{"compound": "SiO2 on the basal planes of 4H-SiC", "system": "Si atom (bonded to 3 O at 1.60 to 1.61 Å and 1 F at 1.60 Å; bonded to the added F; 2.6 Å into the amorphous SiO2 from the interface at the Si face (0001) of 4H-SiC) at an O vacancy with added F (charge 0; spin moment 1 μB; 1.0 Å into the amorphous SiO2 from the interface at the Si face (0001) of 4H-SiC) in a stack", "method": "HSE06", "remark": "one small model of the interface", "net charge on Si from ground-state IAO population analysis [e]": 1.89}
{"compound": "pseudomorphic Si/Si0.75Ge0.25(001)", "system": "Si atom (bonded to 3 Si at 2.35 to 2.37 Å and 1 Ge at 2.40 Å; 2.4 Å from the defect's centre; 7.6 Å into the Si0.75Ge0.25 from the other interface) at interstitial H (charge -1; 7.7 Å into the Si0.75Ge0.25 from the interface) in a stack", "method": "HSE06", "remark": "one small model of the interface", "net charge on Si from ground-state IAO population analysis [e]": 0.05}
{"compound": "SiO2 on GaN(1-100)", "system": "Si atom (bonded to 4 O at 1.59 to 1.85 Å; 2.7 Å from the defect's centre; 5.6 Å into the amorphous SiO2 from the interface) at an O vacancy (charge +2; 5.5 Å into the amorphous SiO2 from the interface) in a stack", "method": "HSE06", "remark": "one small model of the interface", "net charge on Si from ground-state IAO population analysis [e]": 1.83}
{"compound": "amorphous ZrO2 on amorphous SiO2", "system": "Si atom (bonded to 4 O at 1.61 to 1.64 Å; 3.5 Å from the defect's centre; 2.4 Å into the amorphous SiO2 from the interface) at interstitial H (charge +1; 2.0 Å into the amorphous SiO2 from the interface) in a stack", "method": "HSE06", "remark": "one small model of the interface", "net charge on Si from ground-state IAO population analysis [e]": 1.80}
{"compound": "SiO2-covered Si3N4", "system": "Si atom (bonded to 3 N at 1.72 to 1.75 Å and 1 Se at 2.29 Å; bonded to the added Se; 6.0 Å into the amorphous Si3N4 from the other interface) at an N dangling bond (backed by two Si) with Se in place of the N (charge +1; spin moment 1 μB; 5.5 Å into the amorphous Si3N4 from the interface) in a stack", "method": "HSE06", "remark": "one small model of the interface", "net charge on Si from ground-state IAO population analysis [e]": 1.31}
{"compound": "Si3N4 on Si(111)", "system": "Si atom (bonded to 4 N at 1.66 to 1.82 Å; 2.3 Å from the defect's centre; 4.6 Å into the amorphous Si3N4 from the interface) at interstitial H (charge +1; 3.3 Å into the amorphous Si3N4 from the interface) in a stack", "method": "HSE06", "remark": "one small model of the interface", "net charge on Si from ground-state IAO population analysis [e]": 1.51}
{"compound": "HfO2 on Si(001)", "system": "Si atom (bonded to 1 O at 1.74 Å and 2 Si at 2.42 to 2.43 Å; 0.0 Å from the defect's centre; 0.1 Å into the Si from the interface) at a Si dangling bond (backed by two Si and one O) (charge -1; 0.1 Å into the Si from the interface) in a stack", "method": "HSE06", "remark": "one small model of the interface", "net charge on Si from ground-state IAO population analysis [e]": 0.19}
{"compound": "structural model 3 of SiO2 on (001)-oriented Si", "system": "Si atom (bonded to 1 S at 2.15 Å and 3 Si at 2.30 to 2.36 Å; bonded to the added S; 0.9 Å into the Si from the interface) at a Si dangling bond (backed by three Si, a centre of the Pb family) with added SH (charge 0; 0.3 Å into the amorphous SiO2 from the interface) in a stack", "method": "HSE06", "remark": "one small model of the interface", "net charge on Si from ground-state IAO population analysis [e]": 0.14}
{"compound": "Si3N4 on polar-face Al0.25Ga0.75N", "system": "Si atom (bonded to 3 N at 1.72 to 1.82 Å; 1.7 Å from the defect's centre; 0.8 Å into the amorphous Si3N4 from the interface at the N face (000-1) of Al0.25Ga0.75N) at an N vacancy (charge +1; 0.8 Å into the Al0.25Ga0.75N from the interface at the N face (000-1) of Al0.25Ga0.75N) in a stack", "method": "HSE06", "remark": "one small model of the interface", "net charge on Si from ground-state IAO population analysis [e]": 1.13}
{"compound": "HfO2/SiO2 on Si0.75Ge0.25(001) strained to Si", "system": "Si atom (bonded to 3 Si at 2.37 to 2.38 Å; 2.1 Å from the defect's centre; 7.4 Å into the Si0.75Ge0.25 from the Si0.75Ge0.25/SiO2 interface at the channel's lower face) at a Si vacancy (charge -2; 7.3 Å into the Si0.75Ge0.25 from the Si0.75Ge0.25/SiO2 interface at the channel's upper face) in a stack", "method": "HSE06", "remark": "one small model of the interface; the alloy is an ordered stand-in; an unsure alignment", "net charge on Si from ground-state IAO population analysis [e]": -0.24}
{"compound": "SiO2 on Si0.75Ge0.25(110) strained to Si", "system": "Si atom (bonded to 3 Si at 2.33 to 2.35 Å; 0.0 Å from the defect's centre; 0.5 Å into the Si0.75Ge0.25 from the interface) at a Si dangling bond (backed by three Si, a centre of the Pb family) (charge -1; 0.5 Å into the Si0.75Ge0.25 from the interface) in a stack", "method": "HSE06", "remark": "one small model of the interface", "net charge on Si from ground-state IAO population analysis [e]": -0.33}
{"compound": "pseudomorphic Si0.5Ge0.5 on Si(001)", "system": "Si atom (bonded to 2 Si at 2.41 to 2.47 Å and 1 Ge at 2.58 Å; 1.7 Å from the defect's centre; 0.5 Å into the Si from the interface) at a Si vacancy (charge -2; 0.7 Å into the Si0.5Ge0.5 from the interface) in a stack", "method": "HSE06", "remark": "one small model of the interface", "net charge on Si from ground-state IAO population analysis [e]": 0.10}
{"compound": "Si(001)/SiO2/ZrO2 stack", "system": "Si atom (bonded to 1 H at 1.72 Å and 4 Si at 2.33 to 2.53 Å; bonded to the added H; 7.4 Å into the Si from the Si/SiO2 interface at the channel's upper face) at interstitial H (charge -1; 7.4 Å into the Si from the Si/SiO2 interface at the channel's lower face) in a stack", "method": "HSE06", "remark": "one small model of the interface", "net charge on Si from ground-state IAO population analysis [e]": 0.07}